At the r2SCAN+rVV10 level, a single Cr adatom at a type-A step edge (square microfacet) of Au(111) shows a distance to the nearest Au atom at the step's foot of 2.67 Å, a Bader charge at the step's foot of 0.88 e and a size of the Hirshfeld local spin moment at the step foot of 4.27 Bohr magnetons.

At the HSE06 level, Er on Pb's site in PbZrO3 [Pbam] (on the 4h site with 8 O neighbours at a mean 2.73 Å) (remark: this method missed its lab check) shows a lowest stable defect charge state of -1 e.

At the harmonic transition-state theory on RPBE//rev-vdW-DF2 level, the reaction Zr(CH3CH(CH2)CH3)I3* + H* → ZrI3* + CH3CH(CH3)CH3* on Al-terminated D023-ZrAl3(110) shows a log₁₀(k_1/s⁻¹), forward step, per site with θ = 1 for each adsorbed reactant, T = 200 °C of 7.6, a log₁₀(k_1/s⁻¹), forward step, per site with θ = 1 for each adsorbed reactant, T = 300 °C of 8.6, a log₁₀(k_1/s⁻¹), forward step, per site with θ = 1 for each adsorbed reactant, T = 400 °C of 9.3 and a log₁₀(k_−1/s⁻¹), reverse step, per site with θ = 1 for each reacting adsorbate, T = 300 °C of 2.1.

According to binary-encounter-Bethe (BEB) theory on G0W0 levels//ωB97X-D3(BJ), gaseous P(iPr)Cl2 (name: dichloro(isopropyl)phosphine) (remark: not checked against measurements) has a total electron-impact ionization cross section at 70 eV of 19.1 Å², a total electron-impact ionization cross section at 100 eV of 18.3 Å², a total electron-impact ionization cross section at 200 eV of 14.1 Å², a total electron-impact ionization cross section at 500 eV of 8.06 Å² and a total electron-impact ionization cross section at 1000 eV of 4.83 Å².

According to HSE06 ΔSCF on r2SCAN geometries, a Ga atom (neighbours O at 1.84, 1.95, 1.99 and 2.02 Å; H at 1.71 Å; nearest metal Ga at 2.97 Å; 1.71 Å from the defect) at an O vacancy holding one H (charge +1; as H on metal; the missing O was bonded to 3 In and 1 Ga; nearest metals Ga at 1.9 Å, In at 2.1 Å, In at 2.3 Å, In at 2.7 Å and In at 3.6 Å) in amorphous indium gallium oxide with an atomic In:Ga ratio of 1:2 (remark: not checked against measurements; a learned potential made the glass; without the cell's charged background, about 0.2 eV higher per unit of positive charge) has a XPS chemical shift ΔE_b of the Ga 2p level relative to its mean in the defect-free film of 0.45 eV.

According to r2SCAN, substitutional B on the Si sublattice at the Σ9 (221)[1-10] symmetric tilt boundary in fluorite CoSi2 (0.79 at/nm² of solute) (remark: not checked against measurements) has a segregation energy at the most favorable site relative to the corresponding bulk CoSi2 site, negative if segregating of -1.17 eV.

According to ωB97M-V/SMD//B3LYP-D4, the intermediate in the aqueous oxidation of the Ge-Si bond of Ge(OH)3-SiH3 (a cluster model of SiGe) by peracetic acid (3 further explicit waters, etchant at 1 mol/L, multistep oxidation; at this point: with the bond broken and nothing in its place) has an intrinsic atomic orbital (IAO) charge on the Ge center of 0.86 e and a partial charge on the leaving silicon from intrinsic atomic orbital analysis of 1.01 e.

According to r2SCAN+rVV10, the reaction O-H* + WF6 → O-WF5* + HF (first ligand exchange) on α-cristobalite SiO2(101) with 2.4 OSiMe3 and 2.4 OH per nm² (1.63 nm² cell) has a TS bond length of the new H-F bond of 1.09 Å, a TS bond length of the new W-O bond of 2.04 Å, a TS bond length of the scissile O-H bond of 1.29 Å, a TS bond length of the scissile W-F bond of 2.18 Å and a lower bound on the magnitude of the unstable-mode frequency at the transition state of 436 1/cm.

According to HSE06, the Ag_In defect in InP (spin magnetic moments of 2 and 1 μB in charge states 0 and -1, respectively) has a (0/1-) level relative to the valence band maximum of 0.34 eV and a (0/1-) level's depth below the conduction band minimum of 1.01 eV.

According to DD-RSH-CAM, interstitial Ru in cubic Sc2O3 [Ia-3] (remark: a lower state may be missing; this method missed its lab check on levels) has an emission linewidth at 300 K for hole capture by the +1 charge state of 0.81 eV.

According to r2SCAN+rVV10 on r2SCAN geometries, amorphous ZrSiO4 with one added Ir atom (charge state +1, E_F at midgap, averaged over the lowest-energy site of each cell) (remark: not checked against measurements; a learned potential made the glass) has a solution energy relative to bulk Ir of 2.72 eV and a solution energy (atomic Ir reference) of -4.85 eV.

At the HSE06 ΔSCF on r2SCAN geometries level, Hf on Ga's site next to Mg on Ga's site in beta-Ga2O3 [C2/m] (charge 0, on the Ga site with 6 O at 1.94 to 2.07 Å, atom: Mg with 6 O at 1.99 to 2.19 Å, part of the defect) (remark: such values missed their lab check, which had only other elements; the frozen core may make Mg's shifts 10 to 20% too large) shows a Mg 2p core-level shift with respect to Mg_Ga in the -1 charge state of 0.55 eV.

At the RPBE on r2SCAN+rVV10 geometries level, a wurtzite Al0.67Sc0.33N(0001) capacitor with short-circuited Mo(110) electrodes (8 cation planes thick, ordered alloy with zigzag chains of the rarer cation, bcc Mo strained to fit the film, abrupt single-domain model, with 1/3 H added for each outermost cation at its top interface) (remark: not checked against measurements) shows a shift in the average of the top and bottom electron barriers on switching the polarization from down to up of -0.01 eV and an energy asymmetry between the polar states, E(P_up) − E(P_down) of -0.31 J m-2.

According to PBEsol, diffusion of the pair of substitutional Mg and a vacancy on Ti sites in bulk C54 TiSi2 (remark: not checked against measurements) has an E_m of 4.01 eV.

At the LC-ωPBE-D3(BJ)/SMD//B3LYP-D4 with no outer waters level, the aqueous conversion of [Co(C2HO4)(H2O)5]²⁺ (octahedral, singlet, ligand bound by 1 carboxyl O, protonated at carboxyl O) to [Co(C2H2O4)(OH)(H2O)3]²⁺ (octahedral, quintet, ligand bound by 2 carboxyl O, protonated at carboxyl O ×2) (balanced by liquid water; ligand, in any protonation state: oxalate) (remark: not checked against measurements) shows a standard Gibbs energy difference (products − reactants) at 25 °C of 42.2 kJ mol⁻¹.

At the HSE06 level, the N_O–Si_Hf center in ordered Hf0.5Zr0.5O2 [Pc, no. 7] (polar orthorhombic phase, Hf and Zr in alternate (001) planes, charge 0, spin 1/2, on the O site with 2 Hf and 1 Zr at a mean 2.11 Å, about C1 symmetry, nucleus: O with 1 Si at 1.98 Å, 2 Zr at 2.15 to 2.31 Å and 1 Hf at 2.18 Å, 2.64 Å from the atom with the most spin) (remark: this charge is never the stable one) shows a Fermi contact hyperfine coupling a_iso of ¹⁷O of -8.87 MHz, a ¹⁷O anisotropic HFCC A_aniso (A∥ = A_iso + 2A_aniso) of -4.05 MHz, a ¹⁷O C_Q of -1.77 MHz, an EFG asymmetry parameter η of 0.40, a site spin magnetisation (Voronoi-cell integration) of 0.023 electrons and a s-projected spin magnetization within the atom's PAW sphere of 0.001 electrons.

At the LAK on r2SCAN geometries level, an O atom (bonded to 1 Ga and 3 Zn at 1.85 to 2.10 Å) (the 3rd highest in coupling of 3 such) in amorphous gallium zinc oxide with an atomic Ga:Zn ratio of 1:2 (defect-free, melt-quenched sample 7) (remark: such values missed their lab check; a learned potential made the glass) shows a C_Q(¹⁷O) of -3.38 MHz.

According to r2SCAN+rVV10, wurtzite AlN with 2.08% of the anions replaced by P (Al48PN47 cell at zero stress, uniform ferroelectric switching through the h-BN-like structure) has a transition-state volume per cation of 19.85 Å3, a c/a at the transition state of 1.287 and a computed band gap E_g (at the transition state) of 3.7 eV.

According to ωB97M-V//ωB97X-D3(BJ), the reactant complex of the gas-phase ligand exchange HfHF3 + BH3 → HfH2F2 + BH2F (singlet) (remark: not checked against measurements) has an enthalpy relative to the separated reactants at 298 K of -194.9 kJ mol⁻¹.

According to HISS, the Cu_Zn defect in ZnO (spin magnetic moments of 2 and 1 μB in charge states +1 and 0, respectively) (remark: such values missed their lab check) has an effective phonon energy ħΩ in charge state +1, along the +1/0 configuration coordinate of 44 meV, a Franck–Condon relaxation energy in charge state 0 after a vertical transition from charge state +1 of 0.89 eV, a HR factor, q = 0, starting at the q = +1 geometry of 18, an effective phonon energy ħΩ in charge state 0, along the +1/0 configuration coordinate of 45 meV and a luminescence band width at 0 K for capture of an electron by the defect with charge +1 of 0.52 eV.

At the r2SCAN+rVV10 on rescaled rev-vdW-DF2 geometries level, S incorporated interstitially just under the mixed Al–Co termination of CoAl(110) (energetically most favourable site 2.15–4.3 Å into the slab, at 1.5 S atoms per square nanometre) (remark: the same calculation in rev-vdW-DF2 missed its lab check on pure metals; the slab may have a lower magnetic state; magnetic, but relaxed without spin; metastable, as a structure with a displaced host atom lies lower) shows an absorption energy (S referenced to gas-phase H2S − H2, negative = exothermic) of 5.14 eV and an energy with respect to surface-adsorbed S of 7.28 eV.

According to r2SCAN on HSE06 geometries, the Mn_Ga–Be_i center in GaN (charge +2, spin 2, about Cs symmetry, nucleus: Ga with 4 N at 1.94 to 1.98 Å, 3.15 Å from the atom with the most spin, mean of 2 alike) has a C_Q(⁶⁹Ga) of 8.65 MHz and a site spin magnetisation (Voronoi-cell integration) of 0.003 electrons.

According to RPBE//rev-vdW-DF2, the reaction Al(CH3)* → Al* + CH3* on Al/Cu-terminated η2-CuAl(001) (axes b < c < a) (remark: this method puts whole depositions too far uphill) has a reaction energy E_rxn, non-interacting separate adsorbates of 0.01 eV.

According to LDA, Y,W-codoped polar orthorhombic Hf0.5Zr0.5O2 (Pca2₁) with 12.5% Y and 6.25% W on the cation sites (zero stress, single Hf13Zr13Y4W2O64 SQS cell, homogeneous polarization switching with polar and spacer layers interchanged) (remark: not checked against measurements) has a polarisation switching barrier of 31.3 meV per formula unit, an energy of the switched state referenced to the as-built state, dopants staying on the same sites of 4.4 meV per formula unit and a c-axis spontaneous polarization, half the polarization change on switching of 52.8 μC cm⁻².

At the r2SCAN level, Hf [P63/mmc, no. 194] (pure shear stress on the (0001) plane in the [1-100] direction) shows a minimum phonon frequency over q-points commensurate with a small supercell at a shear strain of 14% (excluding acoustic modes at Γ, imaginary given as negative) of 1.35 THz.

At the B3LYP-D4/C-PCM with no outer waters level, the [Bi(C2H8N2)2(H2O)4]3+ cation in aqueous media (distorted dodecahedral, singlet, ligand bound by 4 amine N; ligand, in any protonation state: ethylenediamine) shows a shortest interatomic distance from Bi to the ligand's amine N of 2.426 Å, a longest Bi–N_amine bond length of 2.514 Å, a length of the shortest Bi–OH₂ bond of 2.771 Å and a Bi–H2O bond length (max) of 2.813 Å.

According to r2SCAN+rVV10, the reaction SiH2Br2(g) → SiH2Br* + Br* (dissociative adsorption) at two neighbouring rebonded atoms at a step's foot (bare Si and bare Si) on otherwise H-covered Si(001)-(2×1) with SB steps (rebonded) (4.73 nm² surface cell) has a d(Si–Si) at the TS (bond formed) of 3.07 Å, a d(Br–Si) at the TS (bond formed) of 2.53 Å, a d(Si–Br) at the TS (bond cleaved) of 2.33 Å and a ν_i(TS), lower bound of 35 1/cm.

At the RPBE level, YCoSi2 [Cmcm, no. 63] (remark: not checked against measurements) shows an a-axis Drude plasma energy squared of 22.7 eV², a b-axis Drude plasma energy squared of 7.46 eV² and a (ħω_p,c)² of 30.8 eV².

At the ωB97X-D3(BJ) level, the transition state of the gas-phase ligand exchange Cu(acac)2 + SiCl4 → Cu(acac)Cl + SiCl3OC(CH3)(CHC(CH3)(O)) (doublet path, step 1 of 2; acac: acetylacetonate) shows a silicon–oxygen distance for the bond that the reaction forms of 1.81 Å and a Mayer bond order for the silicon–oxygen bond established in the course of the reaction of 0.73.

According to ωB97M-V//ωB97X-D3(BJ), the gas-phase abstraction Sc(Me-amd)Cp2 + CH3 → Sc(CH3NC(CH3)NCH2)Cp2 + CH4 (Me-amd: N,N'-dimethylacetamidinate) has a κ_Eckart (highest TS, 100 °C) of 4.2, a κ_Eckart (highest TS, 200 °C) of 2.4, a κ_Eckart (highest TS, 300 °C) of 1.8 and a κ_Eckart (highest TS, 400 °C) of 1.5.

At the r2SCAN-D4//ωB97X-D3(BJ) level, the gas-phase dissociative ionization e⁻ + NiMe2(tmeda) → NiMe(tmeda)⁺ + CH3 + 2 e⁻ (tmeda: tetramethylethylenediamine) (remark: not checked against measurements) shows a thermochemical threshold at 0 K of 7.30 eV.

At the DD-RSH-CAM level, the Mn_i defect in B4C [Cm, no. 8] (remark: a lower state may be missing; this method missed its lab check) shows a highest thermodynamically stable charge state of 2 e.